Calculated properties

PBEsol predicts that Bi on Cu's site at the 1/2⟨110⟩ 60° dislocation in Cu (Fm-3m) (Burgers vector 1/2⟨110⟩, line along ⟨110⟩, glide plane (111), one defect per 7.6 Å of line) has a distance between Bi and its closest neighboring atom at the core of 2.61 angstrom, a q_Löwdin(Bi) at the dislocation core of -0.74 e, a lowest-energy site to core center distance of 3.5 angstrom and an excess Voronoi volume of the lowest-energy site, evaluated in the undecorated dislocation core of 5.9 %.